Within HSE06 hybrid DFT, Zr2Ti2Zn [#65] is found to have a mean density of states in a window of roughly ±0.2 eV centred on EF of 0.774 states/eV per atom.